Ac$_{2}$Co$_{15}$Br$_{2}$ (#147) | r2SCAN | misfit strain for the best simple symmetry-preserving match to hexagonal BN(0001): 1 %
LaCo8Br (P-3) | r2SCAN | misfit strain for the best simple symmetry-preserving match to hexagonal BN(0001): 2.2 %